hexagonal LaPt2Ag3 [P6/mmm, No. 191], yttrium substituting for lanthanum (YLa), 1 in 6 by hybrid DFT (HSE06) -> density of states within about 0.4 eV of the Fermi level 0.293 states/eV per atom
RuNiCu9Al [P3m1], neutral Cu vacancy (next to 8 Cu), 36-atom cell, from the pure elements by SG4 (remark: doubtful: it includes the strain energy of another functional's geometry) -> defect formation energy 1.16 eV